Calculations on GaAsS₄ (I-4, no. 82) with r2SCAN+D4 yield an enthalpy of formation of -0.42 eV per atom.
With HSE06, we obtain for magnesium molybdate (Cmcm, no. 63) (remark: doubtful: it includes the strain energy of another functional's geometry) an enthalpy of formation of -2.30 eV per atom. In the lab, MgMoO4 (C2/m) shows a formation enthalpy of -329.9 kcal/mol, or -2.384 eV/atom (298 K).
Calculations on MgCdSi₂As₄ (I-4, no. 82) with r2SCAN+rVV10 (remark: doubtful: it includes the strain energy of another functional's geometry) yield an enthalpy of formation of -0.29 eV per atom.
Calculations on TiTa₂AlC₂ (P6₃/mmc, no. 194) with rev-vdW-DF2 (remark: doubtful: it includes the strain energy of another functional's geometry) yield an enthalpy of formation of -0.78 eV per atom.
Calculations on NaRhS₂ (P-3m1, no. 164) with vdW-DF-cx yield an enthalpy of formation of -0.96 eV per atom.
Calculations on ScNi₄Ga (Cmmm, no. 65) with optB86b-vdW yield an enthalpy of formation of -0.46 eV per atom.
Calculations on ScSbSe (P4/nmm, no. 129) with HSE06 yield an enthalpy of formation of -1.22 eV per atom.
With PBEsol, we obtain for Sr2Pb4Sb3As (Cm) an enthalpy of formation of -0.44 eV per atom.
Calculations on NbW (Fd-3m, no. 227) with rMS-RPBEl yield an enthalpy of formation of -0.07 eV per atom.
Calculations on Ba₄AsBr₅ (Immm, no. 71) with LAK (remark: doubtful: it includes the strain energy of another functional's geometry) yield an enthalpy of formation of -2.34 eV per atom.
With PBEsol, we obtain for Sn₂GeC₅ (Pm, no. 6) an enthalpy of formation of 1.05 eV per atom.
Calculations on Pb₃CdSeTe₃ (Amm2, no. 38) with LDA yield an enthalpy of formation of -0.35 eV per atom.
Calculations on AuMg5 (P-62m) with MS-B86bl yield an enthalpy of formation of -0.24 eV per atom.
With PBEsol, we obtain for HfTi₃Rh₄As₄ (P-43m, no. 215) an enthalpy of formation of -0.92 eV per atom.
Calculations on Ti₂SiC (P4/mmm, no. 123) with HSE06 yield an enthalpy of formation of -0.30 eV per atom.
Calculations on zinc cyanamide (R-3m, no. 166) with vdW-DF-cx yield an enthalpy of formation of -0.13 eV per atom.